At the r²SCAN with HSE06 band edges level, Na in an interstitial position in wurtzite aluminium nitride (in the growth that favours it most) (remark: further charges may be stable) shows a formation energy with Fermi level at valence band top (charge +1) of 1.81 eV.

At the r²SCAN with HSE06 band edges level, interstitial F in SrTaF7 (P21/m) (remark: further charges may be stable) shows a transition level above valence band (0/-1) of 3.16 eV and a transition level below conduction band (0/-1) of 4.69 eV.

According to r²SCAN with HSE06 band edges, substitutional Mg on the Sc site in double perovskite TaScBa2O6 (Fm-3m) has a transition level above valence band (0/-1) of 0.56 eV and a transition level below conduction band (0/-1) of 4.10 eV.

According to HSE06, an O vacancy in C-type lanthanum sesquioxide has an emission width at 300 K (hole capture at charge +1) of 0.51 eV.

At the r²SCAN with HSE06 band edges level, H in an interstitial position in zircon scandium orthovanadate (remark: further charges may be stable) shows a zero phonon line (hole capture at charge 0) of 3.15 eV, a relaxation energy (hole capture at charge 0) of 0.95 eV, a mean phonon energy (hole capture at charge 0) of 82 meV, a lower bound on the Huang Rhys factor (hole capture at charge 0) of 11.6, a classical barrier to nonradiative capture (hole capture at charge 0) of 1.27 eV and an emission peak if radiative (hole capture at charge 0) of 2.20 eV.

At the r²SCAN with HSE06 band edges level, Mg on Y's site in LaY3O6 (C2) (site 4c at 0.24 0.28 0.74, in the growth that favours it most) shows a formation energy with Fermi level in mid gap of 0.98 eV.

According to r²SCAN, a disordered solid solution of MgxZn1−xSiP2 (x = 0.125) (I-42d) has a mean nearest neighbour distances (Mg–P) of 2.48 Å and a mean nearest neighbour distances (Zn–P) of 2.37 Å.

At the r²SCAN+rVV10 level, Ge3AsP2 (C2/m) shows a layer thickness between outermost nuclei of 4.83 Å, a layer spacing in the crystal of 6.72 Å and a shortest contact between layers of 3.49 Å.

At the HSE06 level, the Sb self-interstitial in ScSbSe3 (P2_1/m) (remark: further charges may be stable) shows a transition level above valence band (+3/+1) of 0.21 eV, a transition level below conduction band (+3/+1) of 0.92 eV, a transition level above valence band (+1/-1) of 0.71 eV and a transition level below conduction band (+1/-1) of 0.43 eV.

At the r²SCAN with HSE06 band edges level, Sn on In's site in Cu2InBSe4 (I-4) (in the growth that favours it most) shows a formation energy with Fermi level at valence band top (charge +1) of 0.05 eV, a formation energy with Fermi level at valence band top (charge 0) of 1.19 eV and a formation energy with Fermi level at valence band top (charge -1) of 2.67 eV.

According to r²SCAN+rVV10, a random alloy of Hg0.867V0.133Se (F-43m) has a mixing energy of 2.5 meV/atom, an interaction parameter of 0.042 eV per shared site, a net spin moment of 0.19 μB/atom, a density of 7.60 g/cm³ and a volume above Vegard's law of 0.4 %.

At the r²SCAN level, C14 Zn2Ti(10-10) surface (terminated by Ti2Zn over 2 Zn) shows a moment within spheres of topmost atoms (Ti) of 1.10 μB.